Computed values

## W3MoO12 (P4mm), +2% equibiaxial strain in (001)
GGA-PBEsol results
remark: doubtful
strain energy per atom: 15.34 meV atom⁻¹

## B8 magnesium telluride, biaxially strained by +2% in the (10-10) plane, cell otherwise fixed
BLYP results
strain energy per atom: 6.618 meV atom⁻¹
mean in-plane normal stress in the tension-positive convention: 1.785 GPa

## Zr2CN (R-3m), -1% equibiaxial strain in (0001)
PET-MAD-S 1.6 (machine-learned potential) results
strain energy per atom: 3.664 meV atom⁻¹
mean in-plane normal stress in the tension-positive convention: -4.717 GPa

## NiAgCu2 (R3m), uniaxial [0001] strain of +1%
MACE-MPA-0 (machine-learned potential) results
strain energy per atom: 0.684 meV atom⁻¹
uniaxial stress (+ tensile, − compressive): 1.633 GPa

## CuAu-ordered AlGaAs2, +1.5% equibiaxial strain in (110)
GGA-PBEsol results
strain energy per atom: 3.170 meV atom⁻¹
mean in-plane normal stress in the tension-positive convention: 1.487 GPa

## WMoTe4 (P-6m2), +3% equibiaxial strain in (0001)
rev-vdW-DF2 results
strain energy per atom: 19.91 meV atom⁻¹
mean in-plane normal stress in the tension-positive convention: 4.103 GPa

## chromium oxybromide (CrOBr), two-dimensional structure, under an in-plane biaxial strain of +3%
PET-OMat-S (machine-learned potential) results
strain energy per atom: 18.74 meV atom⁻¹
mean in-plane stress (σxx + σyy)/2 (negative in compression): 4.282 N/m

## iron trigallide (FeGa3) (P42/mnm), +1.5% equibiaxial strain in (001)
PET-MAD-S 1.6+D3(BJ) (machine-learned potential) results
strain energy per atom: 3.623 meV atom⁻¹
mean in-plane normal stress in the tension-positive convention: 2.527 GPa

## Cu6InSn (P4/mmm), -0.5% equibiaxial strain in (001)
PBE+D3(BJ) results
remark: doubtful
strain energy per atom: 0.385 meV atom⁻¹

## Mo4STe7 (Pm), [100]–[001] shear strain: +1.2%
rev-vdW-DF2 results
strain energy per atom: 0.201 meV atom⁻¹
τ: 0.224 GPa

## Zr2Se3Te (Cm), biaxially strained by +1% in the (100) plane, cell otherwise fixed
r2SCAN+D3(BJ) results
strain energy per atom: 1.947 meV atom⁻¹
mean in-plane normal stress in the tension-positive convention: 1.209 GPa

## AlGa5P6 (Cm), -1% equibiaxial strain in (100)
GFN1-xTB (tight binding) results
strain energy per atom: 2.160 meV atom⁻¹
mean in-plane normal stress in the tension-positive convention: -1.575 GPa

## BaSrP4O12 (P2/m), [100]–[010] shear strain: +2.25%
optB88-vdW results
strain energy per atom: 2.162 meV atom⁻¹
τ: 2.633 GPa

## aluminum tantalate (AlTaO4) (C2/m), [010]–[001] shear strain: +4.5%
SevenNet-l3i5+D3(BJ) (machine-learned potential) results
strain energy per atom: 4.855 meV atom⁻¹
τ: 2.910 GPa

## WMoAl10 (P312), uniaxial [1-100] strain of -0.5%
EAM (force field) results
strain energy per atom: 0.093 meV atom⁻¹
uniaxial stress (+ tensile, − compressive): -0.377 GPa

## Sb2STe2, two-dimensional structure, under an in-plane biaxial strain of +0.75%
GGA-PBEsol results
strain energy per atom: 0.744 meV atom⁻¹
mean in-plane stress (σxx + σyy)/2 (negative in compression): 0.635 N/m

## LuSi2NbO8 (I-4m2), -3% biaxial strain in the (001) plane
GGA-PBE results
strain energy per atom: 23.71 meV atom⁻¹
mean in-plane normal stress in the tension-positive convention: -12.03 GPa

## Sn2PtS4Se2, two-dimensional structure, under an in-plane biaxial strain of +1.6%
r²SCAN results
strain energy per atom: 6.079 meV atom⁻¹
mean in-plane stress (σxx + σyy)/2 (negative in compression): 1.502 N/m

## Pb3ZrTi2O9 (P4mm), under uniaxial strain of +2.4% in the [001] direction, other dimensions fixed
MACE-MPA-0 (machine-learned potential) results
strain energy per atom: 1.137 meV atom⁻¹
uniaxial stress (+ tensile, − compressive): 1.028 GPa

## Mg5ZnO6 (C2/m), +1% equibiaxial strain in (001)
PET-MAD-S 1.6 (machine-learned potential) results
strain energy per atom: 1.992 meV atom⁻¹
mean in-plane normal stress in the tension-positive convention: 3.362 GPa

## Ti7NbC4 (R3m), -1.2% equibiaxial strain in (10-10)
PET-MAD-S 1.6 (machine-learned potential) results
strain energy per atom: 3.110 meV atom⁻¹
mean in-plane normal stress in the tension-positive convention: -3.108 GPa

## CsErSe4 (P4/nbm), +1.6% uniaxial strain along [001]
SevenNet-l3i5 (machine-learned potential) results
remark: not the ground state
strain energy per atom: 0.886 meV atom⁻¹
uniaxial stress (+ tensile, − compressive): 0.588 GPa

## Hf3NbN4 (R-3m), biaxially strained by -3% in the (0001) plane, cell otherwise fixed
PET-OMAD-S (machine-learned potential) results
strain energy per atom: 38.71 meV atom⁻¹
mean in-plane normal stress in the tension-positive convention: -20.76 GPa

## Mg2CdZn3O6 (R3), uniaxial [0001] strain of -1.2%
PET-OMat-S (machine-learned potential) results
strain energy per atom: 0.641 meV atom⁻¹
uniaxial stress (+ tensile, − compressive): -1.246 GPa